DFT results

* AlPS4 [P222, orthorhombic]: HSE06+D3 calculated band gap Eg 3.71 eV
* Tl4SnTe2Se [I4cm]: DFT-r2SCAN net magnetic moment μ 0.00 μB/atom
* RbB2F7 [P1, triclinic]: DFT-HSE06 calculated band gap Eg 10.58 eV
* Li2SrMnF6 [R3]: r²SCAN+U heat of formation -3.38 eV/atom
* LuBiTe [P4/nmm, tetragonal]: r²SCAN, for the best-conducting or the mean polarisation ħω_p of the lowest plasmon (most conductive polarisation or polarisation average) 16.62 eV
* NaCdF3 [R3c, rhombohedral]: DFT-r2SCAN (remark: without LO-TO splitting) highest-frequency Γ mode without LO–TO splitting 448 1/cm
* (ClO2)SbF6 [Cmm2, orthorhombic]: DFT-HSE06 calculated smallest direct band-gap energy Eg,dir 4.26 eV
* ZrSnSe4 [Cmc21]: r²SCAN, of the electrons alone, at long wavelengths Δn 0.605, refraction index 2.950
* AuTl2As [P63/mmc, hexagonal]: DFT-PBEsol average volume per atom 26.7 Å^3/atom
* Li4Al3H3 [R-3m]: r²SCAN+rVV10 mass per unit volume 1.63 g/cm³, cohesive energy (E_coh) 2.74 eV/atom, density of states at the Fermi energy 0.169 per eV per atom
* Hg2MoO4 [Cmcm, orthorhombic]: DFT-r2SCAN electron effective mass 0.90 m0
* HfMo8Ga [R-3m, rhombohedral]: DFT-r2SCAN average volume per atom 15.9 Å^3/atom
* MgCrMoO4 [Imm2, orthorhombic]: DFT-HSE06 calculated band gap Eg 2.67 eV
* NaIrS2 [R-3m, rhombohedral]: an optimally tuned hybrid (PBE-based) tuned SR EXX fraction 12.9 %, Wannier spread Ω of the orbital used for tuning 1.49 Å²
* ordered GaSe0.25S0.75 [P3m1, trigonal]: r²SCAN+rVV10 with independent particles and HSE06's gap, where absorption reaches 1 per μm (remark: by direct transitions alone, 0.44 eV above the indirect gap) photon energy at which the absorption coefficient reaches 1 μm⁻¹ 2.66 eV
* Rb2Cu2TiSe4 [C222, orthorhombic]: r²SCAN+rVV10 strongest Raman mode frequency 227 1/cm, Raman scattering efficiency of the strongest peak above 50 cm⁻¹ 1334.6 10⁻⁹ per cm and steradian, total Raman scattering efficiency above 50 cm⁻¹ (excluding LO modes) 2905.1 10⁻⁹ per cm and steradian, integrated intensity of the dominant Raman line normalised to the sum over all lines above 50 cm⁻¹ (LO lines excluded) 46 %, highest Γ-point phonon frequency without LO–TO splitting 349 1/cm
* Cs3Hg2F7 [I4/mmm, tetragonal]: r²SCAN+rVV10 mass per unit volume 6.29 g/cm³, decomposition energy ΔEd (compound minus competing phases) -1 meV atom⁻¹, cohesive energy (E_coh) 3.21 eV/atom
* delafossite YCuO2 [R-3m, rhombohedral], temperature: 300: Boltzmann equation in r²SCAN average lattice thermal conductivity at room temperature (r2SCAN) 20.0 W/(m·K), 300 K lattice thermal conductivity (LTC) in the lowest-κ direction from r2SCAN Boltzmann transport calculations 18.32 W/(m·K), κL,max/κL,min at room temperature (r2SCAN, BTE) 1.27, mean relative spectral width of the phonon modes at room temperature from Boltzmann transport theory at the r²SCAN level 1.8 %, wave-like tunneling fraction of the lattice thermal conductivity at room temperature from the Boltzmann transport equation with r2SCAN 1 %
* TiTc5 [P-62m, hexagonal]: a learned potential, on a structure that the potential relaxed and DFT didn't V_MLIP (MLIP-relaxed geometry, not DFT-relaxed) 14.49 Å^3/atom, MLIP formation energy (MLIP-relaxed structure, no DFT relaxation) 0.025 eV/atom, MLP-predicted formation energy with respect to competing phases for a structure relaxed by the MLP only, without DFT 211 meV atom⁻¹
* Na2PtSe2 [Cmc21, orthorhombic]: DFT-HSE06 calculated smallest direct band-gap energy Eg,dir 2.42 eV, mass per unit volume 5.82 g/cm³, decomposition energy ΔEd (compound minus competing phases) -49 meV atom⁻¹
* Nb3Sb2Se5 [I-43m, cubic]: the Wannier-Mott model (on r²SCAN's masses and permittivity) Wannier-Mott exciton radius 22.5 Å, exciton binding energy in the hydrogenic Wannier model 0.017 eV
* Al3AsO6 [P-3]: r²SCAN, of the electrons alone, at long wavelengths Δn 0.058, refraction index 1.784
* LaNi3Pt2 [Cmmm, orthorhombic]: DFT-r2SCAN net magnetic moment μ 0.28 μB/atom
* BaSrMg2S4 [Cm]: r²SCAN+rVV10 largest squared coupling factor of the longitudinal thickness mode 1.3 %, maximum longitudinal piezoelectric coefficient d33 20.8 pC/N, maximum longitudinal piezoelectric constant e33 0.29 C/m2, largest thin-film transverse piezoelectric coefficient e31,f 0.67 C/m2, g33,max 179.3 mV m/N, (e31,f²/ε)_max 3.4 GPa